Simulation summary

crystal & space group & method & remark & energy relative to the P-6m2 order with 0% unlike pairs [meV/atom] \\
\hline
ordered W$_{0.5}$Mo$_{0.5}$S$_2$ & Pmma & GFN1-xTB (tight binding) & doubtful: it relaxed to a cell whose proportions differ from the given one's by over 8% & 4.106 \\